Q: What does HSE06 give for GeIrTi (P-6m2) (under uniaxial strain of +1.5% in the [0001] direction, other dimensions fixed) (remark: without LO-TO splitting)?
A: The ω_max(Γ) is 265 1/cm.

Task: estimate the r2SCAN+SOC result for D022 NbNi3 (ε_[110] = +1%, uniaxial).
Answer: density of states within about 0.2 eV of the Fermi energy 0.401 states/eV per atom, average Fermi velocity 4.163 10⁵ m/s, elastic strain energy 0.997 meV/atom and uniaxial stress σ (positive in tension) 2.616 GPa

Q: What does HISS give for Li3PS4 (I-42m)?
A: The calculated band gap is 4.55 eV.

Task: estimate the r2SCAN+D3(BJ) result for LuFClI (R3m).
Answer: ΔEf -2.89 eV atom⁻¹

Task: estimate the evGW0@r2SCAN result for ordered Mg0.25Cd0.25Hg0.25Zn0.25S (Pm).
Answer: calculated minimum direct energy gap 2.494 eV

Q: What does HSE06 give for Ta5W (Cmmm)?
A: The average volume per atom is 17.7 A^3/atom.

Task: estimate the PET-OMat-S (machine-learned potential) result for Al3Fe6Si2V (Cmmm) (ε_[001] = +0.8%, uniaxial) (remark: without LO-TO splitting).
Answer: ω_max(Γ) 381 1/cm

Task: estimate the MS-B86bl result for MgTiZn6 (P4/mmm).
Answer: calculated band gap 0.00 eV